DFT results

## Nb substitutional at the Se site of freestanding single-layer 2H-WSe₂
rev-vdW-DF2 results
most stable charge state for E_F at midgap: 0.00 e

## Ta on W's site in free-standing monolayer 2H-WS2
dielectric-dependent range-separated hybrid r²SCAN results
remark: a charge is only barely stable
most stable charge state for E_F at midgap: -1 e
upper end of the range of stable charges: 1 e
minimum stable defect charge q_min: -1 e

## F on S's site beside a vacancy of S across the layer in free-standing monolayer 2H-MoS2
rev-vdW-DF2 results
most stable charge state for E_F at midgap: 0.00 e